{"compound": "NaSb", "space_group": "P4/mmm, #123", "method": "PBE", "remark": "without LO-TO splitting", "top zone-centre optical mode [cm⁻¹]": 168}